BiZnPd5 [P4/mmm, No. 123], P at the Bi position, 1 in 4 | r2SCAN meta-GGA | near-Fermi-level density of states (DOS, window half-width ≈ 0.4 eV): 0.475 states/eV per atom
In3Pd4MgBa2 [P-4m2, No. 115] | HSE06 hybrid DFT | near-Fermi-level density of states (DOS, window half-width ≈ 0.4 eV): 0.444 states/eV per atom
GaFeMnCr [F-43m, No. 216] | r2SCAN meta-GGA | near-Fermi-level density of states (DOS, window half-width ≈ 0.4 eV): 0.703 states/eV per atom
ScMg4Se5 [I4/mmm, No. 139] | TM | near-Fermi-level density of states (DOS, window half-width ≈ 0.4 eV): 0.233 states/eV per atom
ReUB3 [P63/mmc, No. 194], Y at the U position, 1 in 6 | GGA-PBEsol | near-Fermi-level density of states (DOS, window half-width ≈ 0.4 eV): 0.518 states/eV per atom
MoWNb2Si8 [Cmm2, No. 35] | GGA-PBEsol | near-Fermi-level density of states (DOS, window half-width ≈ 0.4 eV): 0.264 states/eV per atom
Zr6GaBi [Pm-3], Ge substituting for Ga, 1 in 4 | r²SCAN+SOC | near-Fermi-level density of states (DOS, window half-width ≈ 0.4 eV): 1.163 states/eV per atom
TaNbGe4 [C2/m], neutral Ta-on-Nb antisite, 48-atom cell | r²SCAN+SOC | near-Fermi-level density of states (DOS, window half-width ≈ 0.4 eV): 0.278 states/eV per atom
La4AsTe3 [Cmmm, No. 65] | DFT-LDA | near-Fermi-level density of states (DOS, window half-width ≈ 0.4 eV): 0.481 states/eV per atom
Hf3Si2 [P4/mbm, No. 127] | vdW-DF-cx | near-Fermi-level density of states (DOS, window half-width ≈ 0.4 eV): 0.664 states/eV per atom
GaAuAgTi [P4/nmm, No. 129] | HSE06 hybrid DFT | near-Fermi-level density of states (DOS, window half-width ≈ 0.4 eV): 0.405 states/eV per atom | spin polarization P close to the Fermi level: 6.76 % | maximum spin magnetic moment on a single atom: 1.037 Bohr magnetons | enthalpy of mixing ΔH_mix from the P4/mmm end members TiAu2Ga and TiAg2Ga: -16.83 meV atom⁻¹
Zn3Cu2Y [P6/mmm, No. 191], Au at the Cu position, 1 in 12 | r2SCAN meta-GGA | near-Fermi-level density of states (DOS, window half-width ≈ 0.4 eV): 0.433 states/eV per atom
Bi3AuNi [P21/m, No. 11] | GGA-PBEsol | near-Fermi-level density of states (DOS, window half-width ≈ 0.4 eV): 0.447 states/eV per atom | VRH shear modulus G: 18.32 GPa | VRH Young's modulus: 49.98 GPa | Poisson's ratio (Hill): 0.364 | speed of sound (longitudinal, polycrystalline): 2.651 km/s | polycrystalline transverse sound velocity: 1.226 km/s
Mn5Si3-type Zr5Si3 [P63/mcm] | r²SCAN+SOC | near-Fermi-level density of states (DOS, window half-width ≈ 0.4 eV): 0.484 states/eV per atom
Sn3U [P4/mmm, No. 123], neutral vacancy on the U sublattice, 32-atom cell | mBEEF | near-Fermi-level density of states (DOS, window half-width ≈ 0.4 eV): 0.991 states/eV per atom | spin polarization P close to the Fermi level: 19.14 % | maximum spin magnetic moment on a single atom: 2.442 Bohr magnetons
In3Ni [P42/mnm, No. 136] | r2SCAN meta-GGA | near-Fermi-level density of states (DOS, window half-width ≈ 0.4 eV): 0.455 states/eV per atom
Ta2CN [Cmc21, No. 36], S at the N position, 1 in 8 | GGA-PBEsol | near-Fermi-level density of states (DOS, window half-width ≈ 0.4 eV): 0.480 states/eV per atom
HfN [P63/mmc, No. 194], Cl at the N position, 1 in 16 | SG4 | near-Fermi-level density of states (DOS, window half-width ≈ 0.4 eV): 0.245 states/eV per atom
Ni4CaAsP2 [P4/mmm, No. 123], Sb at the P position, 1 in 8 | GGA-PBEsol | near-Fermi-level density of states (DOS, window half-width ≈ 0.4 eV): 0.573 states/eV per atom
rutile-type RuO2 | TPSS | near-Fermi-level density of states (DOS, window half-width ≈ 0.4 eV): 0.644 states/eV per atom
NiMgSi3 [I4mm, No. 107] | DFT-LDA | near-Fermi-level density of states (DOS, window half-width ≈ 0.4 eV): 0.350 states/eV per atom
MoTiS2Se2 [P3m1, No. 156] | MGGAC | near-Fermi-level density of states (DOS, window half-width ≈ 0.4 eV): 0.255 states/eV per atom
SnHfS2Te2 [P3m1, No. 156] | optB88-vdW | near-Fermi-level density of states (DOS, window half-width ≈ 0.4 eV): 0.296 states/eV per atom
Mg2VO4 [Fd-3m], Cl substituting for O, 12.5% Cl | GGA-PBEsol | near-Fermi-level density of states (DOS, window half-width ≈ 0.4 eV): 0.367 states/eV per atom | spin polarization P close to the Fermi level: 99.93 % | total spin magnetic moment of the cell: 3 Bohr magnetons | maximum spin magnetic moment on a single atom: 1.311 Bohr magnetons